We ran HSE06 on a (100) slab of K2NaNbSe4 [I-42m] (8.0 Å film) (remark: doubtful: the cells may differ in a second way, such as a distortion that only some of them made, so their differences needn't come from the stated change) and found that its calculated band gap is 2.63 eV.
When TaCu3 [P4/mmm] is calculated with OFR2, the density of states within about 0.4 eV of the Fermi level is 0.596 states/eV per atom.
We ran HSE06 on a (11-20) slab of Ga3N2P [P3m1] (6.8 Å film) and found that its electron affinity is 3.86 eV.
We ran r2SCAN on the (001) surface of Pd4Al [P213] (9.9 Å film) and found that its mean distance to the nearest neighbour is 2.552 Å, its distance between the film's outermost nuclei is 9.027 Å and its shortest distance between two atoms is 2.456 Å.
When BeHgZnTe3 [Imm2] is calculated with LDA, the mean electron mass is 0.07 electron masses.
When a (11-20) slab of Sr2CN2F2 [P-3m1] (4.0 Å film) is calculated with HISS, the calculated band gap is 4.57 eV.
When Ag2Cd2Ga2TeSe5 [P1] is calculated with HSE06, the energy of formation is -0.59 eV per atom.
When the (110) surface of thortveitite-type Ca2As2O7 [C2/m] (5.5 Å film) is calculated with r2SCAN (remark: doubtful: the cells may differ in a second way, such as a distortion that only some of them made, so their differences needn't come from the stated change), the surface energy is 0.73 J/m².
We ran mTASK on a (11-20) slab of AgAlSe2 [P3m1] (3.7 Å film) and found that its ionization potential is 5.98 eV.
When a Mn-for-vanadium substitution (Mn_V) (site 1 of 2) in V4Mo3 [R-3m] (1 in 16) is calculated with r2SCAN, the substitution energy is 0.20 eV.
We ran LDA on a (0001) slab of Sc6Sn2O [P-3m1] (20.4 Å film) and found that its density of states within about 0.2 eV of the Fermi level is 1.291 states/eV per atom.
When VNiPtSi3 [I212121] is calculated with AM05, the density of states within about 0.4 eV of the Fermi level is 0.686 states/eV per atom, the spin polarisation near the Fermi level is 25.89 % and the largest spin moment on one atom is 0.508 μB.
When AuCu2GaTe4 [Amm2] is calculated with r2SCAN, the density of states within about 0.4 eV of the Fermi level is 0.429 states/eV per atom.
When a neutral N vacancy (site 3 of 7) in Sc4Al3N7 [Cm] (42-atom cell, from the pure elements) is calculated with SevenNet-0 (machine-learned potential), the defect formation energy is 2.84 eV.
We ran rVV10 on Ti2Pt6Cu3Ag [Cm] (remark: doubtful: it includes the strain energy of another functional's geometry) and found that its energy of mixing from TiPt3Ag2 and TiPt3Cu2 in the Cmmm structure is 15.39 meV/atom.
When the (101) surface of ScZrTe [P4/nmm] (10.9 Å film) is calculated with HISS, the calculated band gap is 0.00 eV.